Simulation summary

Crystal; Symmetry; Functional; Result
Ca4MgRu; C2/c; DFT (r2SCAN); largest sphere-integrated spin magnetisation 0.87 Bohr magnetons
Y6ZnSe2S3; C2/m; DFT (r2SCAN); "4d orbital population per Y atom (occupied states) 2.2; 3d orbital population per Zn atom (occupied states) 9.9; occupied Zn 3d band center relative to the Fermi level -7.28 eV; 4p orbital population per Se atom (occupied states) 4.6; occupied Se 4p band center relative to the Fermi level -4.85 eV; 3p orbital population per S atom (occupied states) 4.7"